Simulation summary

Task: estimate the PBEsol+D3 result for a (11-20) slab of GaAl<sub>2</sub>N<sub>3</sub> in P-3m1, no. 164 (film thickness 7.3 Å).
Answer: ionization energy 4.60 eV

Q: What does HSE06@PBE give for a (001) slab of ZrS<sub>2</sub> in P2<sub>1</sub>/c, no. 14 (film thickness 15.6 Å)?
A: The calculated smallest direct gap is 2.094 eV.

Q: What does PET-OMAD-S (machine-learned potential) give for a (111) slab of alpha′-Ag<sub>3</sub>In in Pm-3m, no. 221 (film thickness 7.3 Å)?
A: The surface energy is 0.80 J/m².

Task: estimate the r2SCAN result for a neutral Cu interstitial in GeSi7 in P-43m (32-atom cell).
Answer: calculated widest gap near the Fermi level 0.261 eV and calculated gap between filled and empty levels 0.000 eV

Q: What does PBE give for a neutral Ge vacancy (site 1 of 3) in GeSi3 in P3m1 (48-atom cell)?
A: The net spin moment of the cell is 0.010 μB and the largest spin moment on one atom is 0.006 μB.

Task: estimate the PBE result for the neutral Si vacancy (VSi) (site 2 of 2) in ordered Sn<sub>0.125</sub>Si<sub>0.375</sub>Ge<sub>0.5</sub> in P-4m2, no. 115 (32-atom supercell, referenced to the pure elements) (remark: doubtful).
Answer: formation energy 2.32 eV

Q: What does PET-OMAD-S (machine-learned potential) give for ordered GaSb<sub>0.75</sub>As<sub>0.25</sub> in P-43m, no. 215?
A: The volume is 27.0 Å³ per atom.

Task: estimate the PBE result for a (10-10) slab of Co<sub>3</sub>Cu<sub>3</sub>Al<sub>2</sub> in R-3m, no. 166 (film thickness 5.8 Å).
Answer: density of states within about 0.2 eV of the Fermi level 0.883 states/eV per atom, spin polarisation near the Fermi level -54.99 % and largest spin moment on one atom 1.479 μB

Q: What does rev-vdW-DF2 give for GeSb<sub>2</sub>S<sub>2</sub>Te<sub>2</sub> in R3m, no. 160?
A: The lattice constant a is 4.069 Å, the lattice constant c is 39.69 Å, the density is 5.563 g/cm³, the mean distance to the nearest neighbour is 2.811 Å and the mean spacing of the layers is 13.23 Å.

Task: estimate the HSE06@PBE result for a (0001) slab of lonsdaleite (C) in P6<sub>3</sub>/mmc, no. 194 (film thickness: 6.2 Å, termination: H).
Answer: ionization energy 4.09 eV

Task: estimate the PBE result for the neutral Ta vacancy (VTa) in Ti<sub>2</sub>NbTaSi<sub>4</sub> in Pmmm, no. 47 (calculated in a cell of 32 atoms).
Answer: mean outward shift of the defect site's first shell of neighbours -0.119 Å and largest shift of a host atom 0.280 Å

Task: estimate the vdW-DF-cx result for the Al2GaInP4 (010) surface in Cm (9.8 Å thick).
Answer: ionization energy 5.36 eV

Task: estimate the PBE result for α-MgPd<sub>3</sub> in I4/mmm, no. 139 (remark: doubtful).
Answer: density of states within about 0.4 eV of the Fermi level 0.715 states/eV per atom

Task: estimate the LDA result for a (001) slab of rutile VO<sub>2</sub> (film thickness 6.8 Å).
Answer: work function 4.74 eV
In experiments on VO2 (P21/c), the work function is 4.81 eV.

Task: estimate the PET-OMat-S+D3(BJ) (machine-learned potential) result for the (11-20) surface of GaAlAs2 in P3m1 (4.0 Å film).
Answer: surface energy 0.73 J/m²

Task: estimate the PBE result for a W dopant on a Mo site (WMo) in Li<sub>2</sub>HfMoO<sub>6</sub> in R3, no. 146 (on 1 of 4 sublattice sites).
Answer: calculated widest gap near the Fermi level 2.520 eV and calculated gap between filled and empty levels 2.520 eV

Q: What does r2SCAN give for Hf<sub>2</sub>Ga in I4/mcm, no. 140?
A: The density of states within about 0.4 eV of the Fermi level is 0.832 states/eV per atom.

Q: What does LDA give for the (0001) surface of hcp Co in P63/mmc (7.9 Å film)?
A: The work function is 4.26 eV.
Experimentally, it has a work function of 5.2 eV (single crystal, (0001) face, angle-resolved photoemission).

Q: What does LDA give for a (100) slab of TiPtSi<sub>2</sub> in Pmn2<sub>1</sub>, no. 31 (film thickness 6.0 Å) (remark: doubtful: it includes the strain energy of another functional's geometry)?
A: The surface energy is 1.55 J/m².

Task: estimate the Stillinger-Weber (force field) result for ordered Cd<sub>0.2</sub>Zn<sub>0.8</sub>S in R3m, no. 160.
Answer: shear modulus (Hill average) 29.29 GPa, Young's modulus (Hill average) 78.25 GPa, elastic constant C11 121.8 GPa, elastic constant C12 56.11 GPa, elastic constant C13 58.28 GPa and elastic constant C33 126.6 GPa

Task: estimate the PBE result for MgZr<sub>2</sub>TiBi<sub>2</sub> in Immm, no. 71.
Answer: volume 23.1 Å³ per atom

Task: estimate the PBEsol result for a (0001) slab of ilmenite CdSnO<sub>3</sub> (film thickness 5.0 Å).
Answer: surface energy 0.58 J/m²

Q: What does optB88-vdW give for YAlIn<sub>2</sub> in P4/mmm, no. 123 (remark: doubtful: it includes the strain energy of another functional's geometry)?
A: The energy of mixing from YAl3 and YIn3 in the Pm-3m structure is 44.07 meV/atom.

Task: estimate the HSE06@PBE result for a 2D slab of ordered GaTe<sub>0.5</sub>Se<sub>0.5</sub> in P3m1, no. 156 (number of layers: 4) (remark: doubtful).
Answer: electron affinity 4.67 eV